## a-InGaZnO4 (cooling rate 3 K/ps), Zn atom (bonded to 3 O; to 4 O without the defect; 1.76 Å from the defect) at an O vacancy (charge 0; the missing O was bonded to 2 In, 1 Ga and 1 Zn; nearest metals Ga at 1.5 Å, Zn at 1.8 Å, In at 2.0 Å, In at 2.5 Å and Zn at 3.3 Å)
r2SCAN results
remark: not checked against measurements; a learned potential made the glass; with the core hole its sign may differ
initial-state Zn 1s binding energy relative to the average for zinc in the defect-free film: 1.07 eV
Zn 1s BE shift (initial state only, same atom, defective minus pristine): 0.95 eV